Simulation summary

## dimerized Si(100) (2×1) with one Si-H bond on every dimer atom vs. a-SiO$_{2}$ with [OH] = 4.1 nm⁻², initial uptake of SiCl4 with no inhibitor, precursor at 10 Pa
transition-state theory on r2SCAN+rVV10 (no better than guessing on published processes) results
remark: this method missed its lab check on sticking probabilities; first steps on ideal surfaces, not a film's selectivity; one patch of a glass that a learned potential made; the limits are for a further step that takes 1 s or no time; the reference surface relaxed to a lower form; the slab has a lower form; this approach missed its lab check on selectivity; uptake on H-terminated Si may be too high
lower bound for the base-10 logarithm of the ratio of uptake rates on H-passivated Si versus SiO$_{2}$ at 400 °C: -8.1
lower bound for the base-10 logarithm of the ratio of uptake rates on H-passivated Si versus SiO$_{2}$ at 500 °C: -6.9
lower bound for the base-10 logarithm of the ratio of uptake rates on H-passivated Si versus SiO$_{2}$ at 600 °C: -6.0
upper bound of log₁₀ of the uptake rate on hydrogen-terminated silicon relative to SiO$_{2}$ at 400 °C: -5.7
upper bound of log₁₀ of the uptake rate on hydrogen-terminated silicon relative to SiO$_{2}$ at 500 °C: -4.9
upper bound of log₁₀ of the uptake rate on hydrogen-terminated silicon relative to SiO$_{2}$ at 600 °C: -4.2